formula, space group, case, method, remark, result
α-quartz SiO2, -, "Ge-Ga pair (Ge_Si–Ga_Si), charge 0, spin 1/2, about C1 symmetry, nucleus: Ge with 4 O at 1.71 to 1.81 Å, part of the defect, 1.81 Å from the atom with the most spin", hybrid DFT (HSE06), "HSE06, which gave the structure, may spread the hole too far; the isotropic part lacks core polarization", ⁷³Ge hyperfine principal value A_1 (ordered by increasing magnitude) 16.6 MHz; ⁷³Ge hyperfine principal value A_2 (ordered by magnitude) 16.8 MHz; principal ⁷³Ge HFCC of greatest magnitude 18.0 MHz
cubic AlAs, F-43m, "primary knock-on arsenic atom, struck atom bonded to 4 Al, 144 atoms per cell, 0 K, momentum transfer along [0.17 -1 0.01], 48° off the direction to a bonded atom, Al lying 4.4 Å downrange at a lateral offset of 1.6 Å", r²SCAN molecular dynamics, not checked against measurements; from the kinematics of one head-on collision with a free atom, lowest H ion impact energy that can deliver the threshold recoil for any residual damage 313 eV; lowest He ion impact energy that can deliver the threshold recoil for any residual damage 85.2 eV; lowest B ion impact energy that can deliver the threshold recoil for any residual damage 37.2 eV; lowest F ion impact energy that can deliver the threshold recoil for any residual damage 25.4 eV; lowest Ar ion impact energy that can deliver the threshold recoil for any residual damage 18.1 eV; lowest As ion impact energy that can deliver the threshold recoil for any residual damage 16.4 eV